| Crystal | System | Method | Remark | Barrier to migrate 10 Å from its lowest site [eV] |
|---|---|---|---|---|
| extra Ni atom in organosilicate glass (SiCOH) with one methyl group to three Si | charge state +1, averaged over cells | DD-PBE0 on r²SCAN geometries | not checked against measurements; the glass is a bond-switching model; a saddle is unconfirmed; a lower path may be missing | 0.77 |
| tin interstitial in amorphous HfO2 | charge state +2, averaged over cells | PBEsol on r²SCAN geometries | not checked against measurements; a learned potential made the glass; a lower path may be missing; the glass settles at the lowest site, which raises the barrier | 3.65 |
| one additional Ni atom in an H-free amorphous SiOC network with 9% C | charge state 0, averaged over cells | r²SCAN+rVV10 on r²SCAN geometries | not checked against measurements; the glass is a bond-switching model | 2.20 |
| indium interstitial in amorphous TiO2 | charge state +3, averaged over cells | DD-PBE0 on r²SCAN geometries | not checked against measurements; a learned potential made the glass; a lower path may be missing | 2.93 |